[r²SCAN] ZrFe3 in P63/mmc: formation energy = -0.13 eV per atom